DFT results

1. Mg2AsN3 (Cmc2_1, No. 36): BLYP mean electron effective mass 0.29 electron masses
2. NaScS2 (R3m, No. 160): MS2 mean electron effective mass 0.89 electron masses
3. AuPbAs (R3m, No. 160): hybrid DFT (HSE06) mean electron effective mass 0.10 electron masses
4. LaHI2 (R3m): rVV10 (remark: doubtful) mean electron effective mass 1.58 electron masses
5. CsGeTeS2 (P1): hybrid DFT (HSE06) mean electron effective mass 0.67 electron masses
6. Cd2Sn2P3Sb (C2, No. 5): MGGAC mean electron effective mass 0.11 electron masses
7. Ba3SeTe2 (Immm): DFT (PBEsol) (remark: doubtful) mean electron effective mass 0.38 electron masses
8. CdMg2S2O (Cm, No. 8): DFT (LDA) mean electron effective mass 0.18 electron masses